First-principles data

According to transition-state theory on optB88-vdW//r2SCAN+rVV10, the reaction [C6H6N]* + HfCp(OMe)3 → OMe* + [C6H6N]Hf(C5H5)(OMe)2 (HfCp(OMe)3 = (cyclopentadienyl)trimethoxohafnium) at a full inhibitor layer of aniline (bound by aniline + OH* → C6H6N* + H2O; 4.2 per nm²) on amorphous HfO<sub>2</sub> film surface with an areal OH density of 6.7/nm² (1.19 nm² surface unit cell, gas-phase pressure of 10 Pa) (remark: not checked against measurements; one patch of a glass that a learned potential made; with estimated vibrations) has an Arrhenius activation energy E<sub>a</sub> with the adsorbed state as initial state, T = 250 °C of 1.58 eV, a log10 of the surface reaction rate constant relative to the adsorbed state, k in s⁻¹, T = 250 °C of -7.8, a base-10 logarithm of the reverse rate coefficient in s⁻¹ at 250 °C of -3.5 and a log10 of the reaction probability per surface collision at 250 °C of -19.0.